{"formula": "O(2×2)/Ru(0001) surface with hcp-site O at 1/4 ML coverage", "case": "intact adsorbed Hf(OMe)4, coverage 0.99 per nm²", "xc": "r²SCAN on r²SCAN+rVV10 geometries", "WF after adsorption [eV]": 4.46}
{"formula": "clean NiAl(110) slab", "case": "intact adsorbed SiF2, coverage 1.08 per nm²", "xc": "r²SCAN on r²SCAN+rVV10 geometries", "WF after adsorption [eV]": 5.22}
{"formula": "clean (111) surface of iridium", "case": "adsorbed product of the step WF5* → WF4* + F* (earlier: WF6 dissociates at its bond to F), coverage 0.98 per nm²", "xc": "r²SCAN on r²SCAN+rVV10 geometries", "remark": "the product may have lower forms", "WF after adsorption [eV]": 6.26}
{"formula": "clean (110) surface of molybdenum", "case": "intact adsorbed EtI, coverage 0.89 per nm²", "xc": "r²SCAN on r²SCAN+rVV10 geometries", "remark": "at best metastable, as a reacted form is lower", "WF after adsorption [eV]": 3.78}
{"formula": "pristine CoSi2(111) terminated by a complete Si–Co–Si triple layer", "case": "adsorbed atomic O, coverage 0.91 per nm²", "xc": "r²SCAN on r²SCAN+rVV10 geometries", "remark": "a bond of the surface opens", "WF after adsorption [eV]": 5.00}
{"formula": "clean RuAl(110) slab", "case": "intact adsorbed BF3, coverage 1.00 per nm²", "xc": "r²SCAN on r²SCAN+rVV10 geometries", "WF after adsorption [eV]": 5.05}
{"formula": "bare, unpassivated (001) surface of the C54 polymorph of TiSi2", "case": "intact adsorbed C2H4, coverage 0.64 per nm²", "xc": "r²SCAN on r²SCAN+rVV10 geometries", "remark": "the thin slab distorts; the surface is metastable, as it has a lower form", "WF after adsorption [eV]": 3.64}
{"formula": "clean (111) surface of copper", "case": "intact adsorbed BuSH, coverage 1.14 per nm²", "xc": "r²SCAN on r²SCAN+rVV10 geometries", "WF after adsorption [eV]": 3.76}
{"formula": "bare NiSi(010), in the setting Pnma, whose b is the shortest axis", "case": "reacted SiMe3Cl (split into C3H9Si (on Si) and Cl (on Si)), coverage 0.89 per nm²", "xc": "r²SCAN on r²SCAN+rVV10 geometries", "remark": "the thin slab distorts; the surface is metastable, as it has a lower form; other products may be lower", "WF after adsorption [eV]": 4.50}
{"formula": "TiN(111), with a full layer of O in the places of the next N, and H on one O in three", "case": "reacted atomic H (turned into H2 (with H from the slab, with no bond to the surface)), coverage 1.08 per nm²", "xc": "r²SCAN on r²SCAN+rVV10 geometries", "remark": "an idealized termination; other products may be lower", "WF after adsorption [eV]": 4.07}
{"formula": "clean (0001) surface of cobalt", "case": "intact adsorbed pyrrole, coverage 1.19 per nm²", "xc": "r²SCAN on r²SCAN+rVV10 geometries", "WF after adsorption [eV]": 3.47}
{"formula": "bare W(110)", "case": "reacted BCl3 (split into BCl (on W) and 2 × Cl (on W)), coverage 0.88 per nm²", "xc": "r²SCAN on r²SCAN+rVV10 geometries", "remark": "other products may be lower", "WF after adsorption [eV]": 4.99}
{"formula": "clean (111) surface of rhodium", "case": "reacted InMe3 (split into CH3In (on Rh) and 2 × CH3 (on Rh)), coverage 1.01 per nm²", "xc": "r²SCAN on r²SCAN+rVV10 geometries", "remark": "other products may be lower", "WF after adsorption [eV]": 4.13}